Computed values

HSE06 on r2SCAN+rVV10 geometries predicts that a free-standing (001) film of 2 cation layers cut from α-PbO2-type (Pbcn) TiO2 (indexed on a 4.5 × 5.5 × 4.9 Å cell, bare) (remark: not checked against measurements; these methods wrongly put other TiO2 phases below rutile) has an energy of the crystal that it was cut from relative to the bulk rutile (P42/mnm) phase of -6.7 meV per cation.

PBEsol on r2SCAN+rVV10 geometries predicts that a freestanding SnO₂ thin film with (001) surfaces and 4 cation layers derived from the orthorhombic α-PbO₂-type structure (Pbcn) (bare slab, Miller indices for a 4.7 × 5.7 × 5.2 Å cell) (remark: not checked against measurements) has an energy of the crystal that it was cut from relative to the bulk rutile (P42/mnm) phase of 42.4 meV per cation.